crystal, space group, system, method, remark, result
cinnabar-type HgSe, -, +2.4% shear deformation between [11-20] and [1-100], r²SCAN+D3(BJ), doubtful: two programs disagree under rev-vdW-DF2, mean nearest-neighbor separation 2.527 angstrom; min. Se–1NN distance 2.526 angstrom; longest Se–neighbour distance in the first coordination sphere 2.530 angstrom
Zr2V2B3, No. 12, "+2% (010) biaxial strain, out-of-plane dimension fixed", r²SCAN, -, mean nearest-neighbor separation 2.208 angstrom; min. V–1NN distance 2.124 angstrom; longest V–neighbour distance in the first coordination sphere 2.143 angstrom
GdCo2Ge2, No. 139, +1.5% shear deformation between [001] and [100], GGA-PBEsol, -, mean nearest-neighbor separation 2.449 angstrom; min. Gd–1NN distance 3.037 angstrom; longest Gd–neighbour distance in the first coordination sphere 3.218 angstrom
Ti5Ir3Ga2, P3m1, on the lattice of Ti5Cu3Ga2, r²SCAN, -, mean nearest-neighbor separation 2.690 angstrom; average distance from the Ir site to its 12 nearest neighbors 2.763 angstrom